Formula; Case; Theory; Remark; Result
gas-phase reaction Si(CH3)3(OC(CF3)(CHC(CF3)(O))) → Si(CH2)(CH3)(OC(CF3)(CHC(CF3)(O))) + CH4; -; RPBE//PBE0-D3(BJ); the same calculation in ωB97M-V missed its lab check on main-group barriers; transition-state enthalpy relative to reactants at 298 K, one step 319.9 kJ mol⁻¹
the gas-phase reaction Ge(NHMe)4 → GeH(NHMe)3 + HN=CH2; -; r²SCAN-D4//PBE0-D3(BJ); not checked against measurements; HTS − H_reactants at 298 K, single step 284.6 kJ mol⁻¹
the gas-phase reaction SiMe4 + NH3 → SiMe3(NH2) + CH4; -; r²SCAN-D4//PBE0-D3(BJ); "not checked against measurements; the barrier from the reactants' complex may be much higher"; Δ‡H (one step, 298 K, from separated reactants) 207.3 kJ mol⁻¹
the gas-phase reaction Sc(Me-amd)Cp2 → Sc(CH3)Cp2 + CH3NCNCH3; Me-amd: N,N'-dimethylacetamidinate; CCSD(T)//PBE0-D3(BJ); "the same calculation in ωB97M-V missed its lab check on main-group barriers; the saddle lies below the separated products; a bond opens before this saddle, over an unknown barrier"; transition-state enthalpy relative to reactants at 298 K, one step 245.7 kJ mol⁻¹
In(CH₃)₃ + SiH₂I₂ → In(CH₃)₂I + SiH₂ICH₃ (gas-phase ligand exchange); -; PW6B95-D3(BJ)//ωB97X-D3(BJ); not checked against measurements; activation enthalpy at 298 K relative to the separated reactants on the singlet surface 56.9 kJ mol⁻¹
gas-phase reaction Ti(nPr)4 → TiH(nPr)3 + propene; -; PBE0-D3(BJ)//ωB97M-V; "not checked against measurements; the saddle lies below the separated products"; HTS − H_reactants at 298 K, single step 116.0 kJ mol⁻¹
gas-phase reaction La(dmap)3 + H2O → La(OH)(dmap)2 + Hdmap; dmap: 1-dimethylamino-2-propoxo; PBE0-D3(BJ); "not checked against measurements; the saddle lies below the separated products; the reactants first form a complex; the barrier from the reactants' complex may be much higher"; "Δ‡H (one step, 298 K, from separated reactants) -59.0 kJ mol⁻¹; Eyring activation entropy of one step at 298 K and 1 bar, with separated reactants as reference -164 J/(mol K)"
gas-phase reaction SeBr2 + NH3 → SeBr(NH2) + HBr; -; CCSD(T)//PBE0-D3(BJ); "not checked against measurements; the barrier from the reactants' complex may be much higher"; Δ‡H (one step, 298 K, from separated reactants) 29.5 kJ mol⁻¹
gas-phase reaction AlCl2(NHMe) → AlHCl2 + HN=CH2; -; PBE0-D3(BJ); "not checked against measurements; the saddle lies below the separated products"; "HTS − H_reactants at 298 K, single step 162.6 kJ mol⁻¹; Δ‡S (one step, 298 K, 1 bar) -11 J/(mol K)"
the gas-phase reaction PH2(NHtBu) → PH + tBuNH2; -; PBE0-D3(BJ); "not checked against measurements; the products need a change of spin"; "HTS − H_reactants at 298 K, single step 217.8 kJ mol⁻¹; Δ‡S (one step, 298 K, 1 bar) 0 J/(mol K)"
gas-phase reaction AlMe2(O2CH) → AlHMe2 + CO2; -; r²SCAN-D4//PBE0-D3(BJ); "not checked against measurements; the saddle lies below the separated products"; HTS − H_reactants at 298 K, single step 172.1 kJ mol⁻¹
the gas-phase reaction NbI5 + NH3 → NbI4(NH2) + HI; -; ωB97M(2)//ωB97M-V; "not checked against measurements; the barrier from the reactants' complex may be much higher"; Δ‡H (one step, 298 K, from separated reactants) 44.9 kJ mol⁻¹
gas-phase reaction BHI2 → BI + HI; -; r²SCAN-D4//PBE0-D3(BJ); "the same calculation in ωB97M-V missed its lab check on main-group barriers; the saddle lies below the separated products"; transition-state enthalpy relative to reactants at 298 K, one step 345.5 kJ mol⁻¹
the gas-phase silylation Cu(Me-amd) + SiH4 → Cu(SiH3) + HMe-amd; HMe-amd: N,N'-dimethylacetamidine, Me-amd: N,N'-dimethylacetamidinate; PW6B95-D3(BJ)//ωB97X-D3(BJ); not checked against measurements; activation enthalpy at 298 K relative to the separated reactants on the singlet surface -15.5 kJ mol⁻¹
gas-phase reaction Mo(OEt)6 → Mo(OH)(OEt)5 + C2H4; -; ωB97M-V//PBE0-D3(BJ); not checked against measurements; "HTS − H_reactants at 298 K, single step 250.8 kJ mol⁻¹; one-step free-energy barrier, ΔG‡, at T = 298 K and p = 1 bar 248 kJ mol⁻¹; one-step free-energy barrier, ΔG‡, at T = 500 K and p = 1 bar 247 kJ mol⁻¹; one-step free-energy barrier, ΔG‡, at T = 700 K and p = 1 bar 245 kJ mol⁻¹"
gas-phase reaction Al(CH3CH(CH2)CH3)2(N(CH3)2) → Al(CH3CH(CH2)CH2)(CH3CH(CH2)CH3) + HN(CH3)2; -; ωB97M-V//PBE0-D3(BJ); "this method missed its lab check on main-group barriers; the saddle lies below the separated products"; transition-state enthalpy relative to reactants at 298 K, one step 165.7 kJ mol⁻¹